Calculated properties

compound, space group, case, functional, remark, result
Ca2Zn2PS2Cl, Imm2, -, r2SCAN, -, formation energy -1.32 eV per atom
Co₂Fe₃Rh, P4/mmm, "(110)-oriented surface, thickness t = 4.0 Å", r2SCAN, -, work function Φ 4.72 eV
Cd₃Mg₂STe₄, Imm2, "(100)-oriented surface, thickness t = 4.5 Å", HSE06, -, computed smallest direct gap 3.252 eV
CaPd6Cu6, C2/m, "neutral Pd vacancy (site 2 of 3), 26-atom cell", LDA, -, electronic DOS in a window of about ±0.4 eV centered on the Fermi energy 0.364 states/eV per atom
CdSe₂Te₃Zn₄, R3m, "(112̄0)-oriented surface, thickness t = 8.4 Å", TM, -, CBM depth below vacuum 3.63 eV
GaS₃Te₄Y₈, R3̄m, "neutral yttrium-site vacancy (V_Y) (3-fold site), pure-element reservoirs, 32-atom supercell", vdW-DF, doubtful: it includes the strain energy of another functional's geometry, defect formation energy 0.96 eV
Ga₂InSb₃, Cmc2₁, "(110)-oriented surface, thickness t = 13.0 Å", PBEsol, -, specific surface energy 0.43 J/m²
Br₆CrMgRb, P312, "(112̄0)-oriented surface, thickness t = 10.0 Å", HSE06, -, computed band gap Eg 2.27 eV